Computed values

Q: What does r²SCAN give for a neutral tellurium-site vacancy (site 1 of 2) in CrCsTe2 (R3m, #160) (28-atom cell)?
A: The avg. 1NN radial relaxation around the defect (+ outward, − inward) is 0.212 Å and the maximum host-atom displacement is 0.213 Å.

Q: What does PBEsol give for a neutral platinum-site vacancy in Pd3Pt3Ge2Si (P3, #143) (27-atom cell)?
A: The avg. 1NN radial relaxation around the defect (+ outward, − inward) is -0.100 Å and the maximum host-atom displacement is 0.239 Å.

Task: estimate the r²SCAN result for a neutral zinc-on-magnesium antisite defect (site 1 of 2) in ZnMgSiO4 (C2/m, #12) (28-atom cell).
Answer: avg. 1NN radial relaxation around the defect (+ outward, − inward) 0.025 Å and maximum host-atom displacement 0.028 Å

Task: estimate the r²SCAN result for a neutral chromium-site vacancy in GaCrMgS4 (Imma, #74) (28-atom cell).
Answer: avg. 1NN radial relaxation around the defect (+ outward, − inward) 0.142 Å and maximum host-atom displacement 0.262 Å

Task: estimate the r²SCAN result for a neutral Sn vacancy in Pd5SnGe (P4/mmm) (28-atom cell).
Answer: avg. 1NN radial relaxation around the defect (+ outward, − inward) -0.019 Å and maximum host-atom displacement 0.056 Å

Task: estimate the r²SCAN result for a neutral nitrogen-site vacancy (next to 2 Al and 2 In) in Al3In2N5 (C2, #5) (30-atom cell).
Answer: avg. 1NN radial relaxation around the defect (+ outward, − inward) -0.022 Å and maximum host-atom displacement 0.229 Å

Task: estimate the r²SCAN result for a neutral aluminum-site vacancy (8-fold site) in Al3CuRh4 (R-3m, #166) (32-atom cell).
Answer: avg. 1NN radial relaxation around the defect (+ outward, − inward) 0.000 Å and maximum host-atom displacement 0.046 Å

Task: estimate the r²SCAN result for a neutral aluminum-site vacancy in AlInAu2Pd2Ti2 (P-4m2, #115) (32-atom cell).
Answer: avg. 1NN radial relaxation around the defect (+ outward, − inward) -0.088 Å and maximum host-atom displacement 0.142 Å

Q: What does r²SCAN give for a neutral ruthenium-on-rhodium antisite defect (site 1 of 2) in Al4Rh3Ru (Pmmm, #47) (32-atom cell)?
A: The avg. 1NN radial relaxation around the defect (+ outward, − inward) is -0.022 Å and the maximum host-atom displacement is 0.025 Å.

Q: What does r²SCAN give for a neutral zirconium-site vacancy in rock-salt zirconium(III) nitride (32-atom cell)?
A: The avg. 1NN radial relaxation around the defect (+ outward, − inward) is 0.072 Å and the maximum host-atom displacement is 0.072 Å.

Q: What does r²SCAN give for a neutral Mg-on-Y antisite (6-fold site) in MgY2O4 (Imma) (28-atom cell)?
A: The avg. 1NN radial relaxation around the defect (+ outward, − inward) is -0.079 Å and the maximum host-atom displacement is 0.108 Å.

Task: estimate the r²SCAN result for a neutral barium-site vacancy (next to 4 Cu and 12 Ga) in Ga7CuBa2 (P4mm, #99) (30-atom cell).
Answer: avg. 1NN radial relaxation around the defect (+ outward, − inward) -0.082 Å and maximum host-atom displacement 0.183 Å

Task: estimate the r²SCAN result for a neutral copper-on-nickel antisite defect in CuNiBa2 (R3m, #160) (28-atom cell).
Answer: avg. 1NN radial relaxation around the defect (+ outward, − inward) 0.038 Å and maximum host-atom displacement 0.054 Å

Task: estimate the r²SCAN result for a neutral gallium-site vacancy in Al2GaSb3 (P2, #3) (24-atom cell).
Answer: avg. 1NN radial relaxation around the defect (+ outward, − inward) -0.092 Å and maximum host-atom displacement 0.177 Å

Q: What does HSE06 give for a neutral tellurium-site vacancy (site 2 of 2) in Cd3S2Te (Cm, #8) (36-atom cell)?
A: The avg. 1NN radial relaxation around the defect (+ outward, − inward) is -0.110 Å and the maximum host-atom displacement is 0.783 Å.

Task: estimate the r²SCAN result for a neutral tantalum-site vacancy in Co5Ta4Sb5 (I-4, #82) (28-atom cell) (remark: doubtful).
Answer: avg. 1NN radial relaxation around the defect (+ outward, − inward) 0.044 Å and maximum host-atom displacement 0.158 Å

Q: What does r²SCAN give for a neutral rhodium-site vacancy (site 1 of 4) in ZnCo2Rh9 (P4/mmm, #123) (48-atom cell)?
A: The avg. 1NN radial relaxation around the defect (+ outward, − inward) is -0.027 Å and the maximum host-atom displacement is 0.053 Å.

Q: What does r2SCAN+D3(BJ) give for a neutral selenium-site vacancy (site 2 of 4) in TaHf2Se4Te2 (P3m1, #156) (36-atom cell)?
A: The avg. 1NN radial relaxation around the defect (+ outward, − inward) is -0.014 Å and the maximum host-atom displacement is 0.031 Å.

Q: What does r²SCAN give for a neutral cobalt-site vacancy (next to 4 Ge) in Co4Ca2Ge3P (P4mm, #99) (40-atom cell)?
A: The avg. 1NN radial relaxation around the defect (+ outward, − inward) is -0.223 Å and the maximum host-atom displacement is 0.302 Å.

Task: estimate the PBEsol result for a neutral Ga-on-Ir antisite in Fe2Ir4GaAl (P4/mmm) (32-atom cell).
Answer: avg. 1NN radial relaxation around the defect (+ outward, − inward) 0.017 Å and maximum host-atom displacement 0.077 Å

Q: What does r²SCAN give for a neutral oxygen-site vacancy in Zr4O (Pm-3m, #221) (40-atom cell)?
A: The avg. 1NN radial relaxation around the defect (+ outward, − inward) is -0.007 Å and the maximum host-atom displacement is 0.020 Å.

Q: What does HSE06 give for a neutral zinc-on-magnesium antisite defect (4-fold site) in Sn2ZnMg3O8 (Imm2, #44) (28-atom cell)?
A: The avg. 1NN radial relaxation around the defect (+ outward, − inward) is 0.003 Å and the maximum host-atom displacement is 0.009 Å.

Task: estimate the r²SCAN result for a neutral barium-on-copper antisite defect in CuBa2O2F2 (I4/mmm, #139) (35-atom cell).
Answer: avg. 1NN radial relaxation around the defect (+ outward, − inward) 0.235 Å and maximum host-atom displacement 0.302 Å

Task: estimate the r²SCAN result for a neutral Mn-on-Ge antisite in MnAlGe (Pnma) (24-atom cell).
Answer: avg. 1NN radial relaxation around the defect (+ outward, − inward) 0.008 Å and maximum host-atom displacement 0.135 Å